First-principles data

Compound & Space group & Functional & Result & experiment \\
\hline
TlPdPaS₃ & Cmcm, #63 & HSE06 & calculated minimum direct band gap 1.53 eV; calculated band gap including spin-orbit coupling 1.09 eV; calculated lowest direct bandgap including spin-orbit interaction 1.34 eV & - \\
C$_{22}$H$_{28}$Cd$_{3}$N$_{2}$O$_{14}$P$_{2}$ & P$\bar{1}$ & HSE06 & calculated minimum direct band gap 4.79 eV; calculated band gap including spin-orbit coupling 4.79 eV & - \\
C5H16N2O11S2U & P-1 & HSE06 & calculated minimum direct band gap 4.14 eV; calculated band gap including spin-orbit coupling 3.92 eV; calculated lowest direct bandgap including spin-orbit interaction 3.95 eV & - \\
Si (silicon) & - & HSE06 & calculated minimum direct band gap 3.31 eV; calculated band gap including spin-orbit coupling 1.12 eV & smallest direct gap = 3.35 eV (diamond structure, at Gamma point), band gap = 1.12 eV (adamantine, 300 K) \\